Simulation summary

1. AuAgZn₂ intermetallic (space group Fm3̄m, no. 225): PBEsol N(E) within ~0.2 eV of EF 0.235 states/eV per atom, mean Fermi velocity ⟨vF⟩ 14.29 10⁵ m/s, free-carrier plasma energy averaged over all directions 9.158 eV, orientation-averaged ρλ product 8.433 10⁻¹⁶ Ω m²
2. MnGaSi (manganese gallium silicide) (space group I4/mmm, no. 139): WC N(E) within ~0.2 eV of EF 0.612 states/eV per atom
3. Li₇Sb (lithium antimonide) (space group P6̄m2, no. 187): OFR2 N(E) within ~0.2 eV of EF 0.294 states/eV per atom
4. CaGe₂Zn₂ (space group I4/mmm, no. 139), keeping the CaCu₂Zn₂ lattice: r2SCAN N(E) within ~0.2 eV of EF 0.240 states/eV per atom, free-carrier plasma energy averaged over all directions 4.141 eV, intraband plasma frequency ωp (E ∥ ab) 4.359 eV, unscreened plasma frequency along c 3.667 eV, orientation-averaged ρλ product 23.18 10⁻¹⁶ Ω m², product of resistivity and electron mean free path in the ab plane 21.99 10⁻¹⁶ Ω m²
5. V₂B₃ (vanadium boride) (space group Cmcm, no. 63): LDA N(E) within ~0.2 eV of EF 0.397 states/eV per atom
6. LaPdZn₂Si (lanthanum palladium zinc silicide) (space group I4mm, no. 107): r2SCAN N(E) within ~0.2 eV of EF 0.373 states/eV per atom, free-carrier plasma energy averaged over all directions 5.206 eV, intraband plasma frequency ωp (E ∥ ab) 5.163 eV, unscreened plasma frequency along c 5.292 eV, orientation-averaged ρλ product 13.37 10⁻¹⁶ Ω m², product of resistivity and electron mean free path in the ab plane 12.89 10⁻¹⁶ Ω m²
7. LaPdPt₄ intermetallic (space group Cmmm, no. 65): r2SCAN N(E) within ~0.2 eV of EF 0.719 states/eV per atom
8. Hf4Zr (space group I4/m), on the lattice of Sc4Zr: BEEF-vdW N(E) within ~0.2 eV of EF 1.558 states/eV per atom
9. Heusler ZrNi₂Al: r2SCAN N(E) within ~0.2 eV of EF 0.771 states/eV per atom, mean Fermi velocity ⟨vF⟩ 3.482 10⁵ m/s, free-carrier plasma energy averaged over all directions 4.516 eV, orientation-averaged ρλ product 9.605 10⁻¹⁶ Ω m²
10. Mg2Y3Ag (space group P4/mmm): vdW-DF2 N(E) within ~0.2 eV of EF 1.105 states/eV per atom
11. AuAlF₆ (gold aluminum fluoride) (space group R3̄, no. 148): PBEsol (remark: doubtful: a missing or small moment may come from starting with too little spin, or none) N(E) within ~0.2 eV of EF 1.255 states/eV per atom
12. TiNbSi₂ (titanium niobium silicide) (space group Immm, no. 71), keeping the TiVSi₂ lattice: HSE12+SOC N(E) within ~0.2 eV of EF 0.333 states/eV per atom, mean Fermi velocity ⟨vF⟩ 7.333 10⁵ m/s
13. SnCdS₂ (tin cadmium sulfide) (space group P3m1, no. 156), keeping the SnHgS₂ lattice: AM05 N(E) within ~0.2 eV of EF 0.249 states/eV per atom
14. Hf3MoCN3 (space group Amm2): HSE06 N(E) within ~0.2 eV of EF 0.230 states/eV per atom
15. ZrTi₂Cu intermetallic (space group P4/mmm, no. 123): PBEsol+SOC N(E) within ~0.2 eV of EF 1.054 states/eV per atom, mean Fermi velocity ⟨vF⟩ 2.027 10⁵ m/s
16. ZrSnSe3Te (space group P3m1): r2SCAN N(E) within ~0.2 eV of EF 0.171 states/eV per atom
17. TaV₄Mo₃ intermetallic (space group P4/mmm, no. 123): optB88-vdW N(E) within ~0.2 eV of EF 1.056 states/eV per atom
18. Nb₃NiMo₄ intermetallic (space group P4/mmm, no. 123): HSE06 N(E) within ~0.2 eV of EF 0.575 states/eV per atom
19. WRh₃ intermetallic (space group I4/mmm, no. 139), 5 GPa: optB86b-vdW N(E) within ~0.2 eV of EF 1.042 states/eV per atom, mean Fermi velocity ⟨vF⟩ 3.301 10⁵ m/s
20. Sc₄OSe₃ (space group Cmmm, no. 65): PBEsol (remark: doubtful: the average over energy may be far from the value at the Fermi level itself, and can even change the other way) N(E) within ~0.2 eV of EF 0.428 states/eV per atom
21. RuCoNiAl₃ intermetallic (space group P4mm, no. 99), under biaxial strain of -1% in the (001) plane: HSE06 N(E) within ~0.2 eV of EF 0.205 states/eV per atom, E(ε) − E(0) 3.072 meV/atom, direction-averaged in-plane stress σip (positive for tension) -4.021 GPa
22. Ge₃S₃SeTe₂ (space group P31m, no. 157), keeping the Hf₃S₃SeTe₂ lattice: r2SCAN+D3(BJ)-ATM N(E) within ~0.2 eV of EF 0.461 states/eV per atom
23. ZrSi₂ (zirconium silicide) (space group P6₂22, no. 180): PBEsol N(E) within ~0.2 eV of EF 0.439 states/eV per atom, ΔE relative to Cmcm 125.9 meV/atom
24. LaCuSi (lanthanum copper silicide) (space group P6₃/mmc, no. 194), keeping the LaZnSi lattice: MVS N(E) within ~0.2 eV of EF 0.540 states/eV per atom